{"compound": "In2Al2NAs3", "space_group": "Pmm2", "system": "at the lattice parameters of In2Al2NP3", "method": "MS1", "density of states within about 0.2 eV of the Fermi energy [states/eV per atom]": 0.023}
{"compound": "Hf2P3", "space_group": "Cmcm", "method": "DFT (r2SCAN)", "density of states within about 0.2 eV of the Fermi energy [states/eV per atom]": 0.408}
{"compound": "La3Te4", "space_group": "R-3m", "method": "optB88-vdW", "density of states within about 0.2 eV of the Fermi energy [states/eV per atom]": 0.400}
{"compound": "Rb2KRuF6", "space_group": "Fm-3m", "method": "r2SCAN+SOC", "remark": "doubtful: the average over energy may be far from the value at the Fermi level itself, and can even change the other way", "density of states within about 0.2 eV of the Fermi energy [states/eV per atom]": 0.720}
{"compound": "MoPSb", "space_group": "Cmc21", "system": "ε_biax = -0.8% in the (100) plane", "method": "DFT (PBEsol)", "density of states within about 0.2 eV of the Fermi energy [states/eV per atom]": 0.228, "energy difference ΔE with respect to the unstrained lattice [meV per atom]": 2.204, "mean biaxial stress (tension positive) [GPa]": -2.415}
{"compound": "V6W", "space_group": "R-3", "system": "at the lattice parameters of Ta6W", "method": "DFT (PBEsol)", "density of states within about 0.2 eV of the Fermi energy [states/eV per atom]": 2.073}
{"compound": "Fe6InGe", "space_group": "P4/mmm", "method": "DFT (r2SCAN)", "density of states within about 0.2 eV of the Fermi energy [states/eV per atom]": 0.432, "near-E_F spin polarization [%]": 1.62, "largest single-site spin moment (m_max) [μ_B]": 2.643}
{"compound": "RbZrBr3", "space_group": "P63/mmc", "system": "on the lattice of RbTiBr3", "method": "MN15-L", "density of states within about 0.2 eV of the Fermi energy [states/eV per atom]": 0.524}
{"compound": "Fe4Cd3Ge", "space_group": "P4/mmm", "method": "optB86b-vdW", "density of states within about 0.2 eV of the Fermi energy [states/eV per atom]": 0.918, "near-E_F spin polarization [%]": -61.08, "largest single-site spin moment (m_max) [μ_B]": 2.524}
{"compound": "Au4In", "space_group": "Imma", "method": "r2SCAN+rVV10", "density of states within about 0.2 eV of the Fermi energy [states/eV per atom]": 0.290}
{"compound": "Sr2Pd4Si3", "space_group": "I-4m2", "method": "OFR2", "remark": "doubtful", "density of states within about 0.2 eV of the Fermi energy [states/eV per atom]": 0.678}
{"compound": "ScTiNi4Al2", "space_group": "P-6m2", "method": "hybrid DFT (HSE06)", "density of states within about 0.2 eV of the Fermi energy [states/eV per atom]": 0.613, "shear modulus (VRH average) [GPa]": 40.09, "aggregate Young's modulus Y (VRH) [GPa]": 110.0, "C11 [GPa]": 228.7, "C12 [GPa]": 107.8, "C13 [GPa]": 104.8}
{"compound": "ZrTa2Fe3", "space_group": "P4/mmm", "method": "SCAN", "density of states within about 0.2 eV of the Fermi energy [states/eV per atom]": 0.559, "near-E_F spin polarization [%]": 50.83, "largest single-site spin moment (m_max) [μ_B]": 1.304}
{"compound": "CuGe4Se3Te2", "space_group": "I4mm", "system": "at 4 GPa", "method": "r2SCAN+rVV10", "density of states within about 0.2 eV of the Fermi energy [states/eV per atom]": 0.334}
{"compound": "IrCo2Cu2Al", "space_group": "Imm2", "system": "at 12 GPa", "method": "DFT (PBEsol)", "density of states within about 0.2 eV of the Fermi energy [states/eV per atom]": 1.045, "near-E_F spin polarization [%]": -46.93, "largest single-site spin moment (m_max) [μ_B]": 1.128}
{"compound": "Rb2CuTlF6", "space_group": "Fm-3m", "method": "DFT (r2SCAN)", "density of states within about 0.2 eV of the Fermi energy [states/eV per atom]": 0.341, "near-E_F spin polarization [%]": -64.00, "largest single-site spin moment (m_max) [μ_B]": 0.547}
{"compound": "NbFe4Co", "space_group": "F-43m", "method": "hybrid DFT (HSE06)", "density of states within about 0.2 eV of the Fermi energy [states/eV per atom]": 0.546, "near-E_F spin polarization [%]": -24.58, "largest single-site spin moment (m_max) [μ_B]": 2.988}
{"compound": "Ta5Cr4Mo", "space_group": "P4/mmm", "method": "hybrid DFT (HSE06)", "density of states within about 0.2 eV of the Fermi energy [states/eV per atom]": 0.772}
{"compound": "TiMnCo4", "space_group": "F-43m", "method": "DFT (LDA)", "density of states within about 0.2 eV of the Fermi energy [states/eV per atom]": 1.237, "near-E_F spin polarization [%]": -44.43, "largest single-site spin moment (m_max) [μ_B]": 3.207}
{"compound": "Ni2CuSn", "space_group": "Fm-3m", "system": "+1.5% shear strain between [110] and [001]", "method": "DFT (r2SCAN)", "density of states within about 0.2 eV of the Fermi energy [states/eV per atom]": 0.519, "average Fermi velocity [10⁵ m/s]": 6.459, "energy difference ΔE with respect to the unstrained lattice [meV per atom]": 0.874, "shear stress σ_s [GPa]": 1.457}
{"compound": "VRu5", "space_group": "Cmmm", "method": "DFT (r2SCAN)", "density of states within about 0.2 eV of the Fermi energy [states/eV per atom]": 1.060}
{"compound": "Ni2Se3", "space_group": "R-3m", "method": "hybrid DFT (HSE06)", "density of states within about 0.2 eV of the Fermi energy [states/eV per atom]": 0.492}
{"compound": "MgInSnPb", "space_group": "P4mm", "method": "DFT (r2SCAN)", "density of states within about 0.2 eV of the Fermi energy [states/eV per atom]": 0.403}
{"compound": "RuMo4Ni", "space_group": "P3m1", "system": "at 2.5 GPa", "method": "DFT (r2SCAN)", "density of states within about 0.2 eV of the Fermi energy [states/eV per atom]": 0.884}